Crystal & System & Functional & Remark & Result \\
\hline
single H adatom on monolayer MoTe$_2$ & - & HSE06+D3(BJ)//r2SCAN+rVV10 & not checked against measurements & adsorption energy from the free atom (negative if bound) -1.496 eV \\
ScF3(100) at its sixfold site & ligand transfer F* + SiCl2(CH3)2 → Cl* + SiFCl(CH3)2, which hands Cl to a top Sc atom (originally bonded to 6 F), 1.62 nm² cell & ωB97M-V//r2SCAN+rVV10 & not checked against measurements; other bonds change too & reaction energy (from the separated reactants to the separated products) -0.40 eV; reaction energy (from the separated reactants to the adsorbed products, before desorption) -1.43 eV; desorption energy of the gaseous product 1.03 eV \\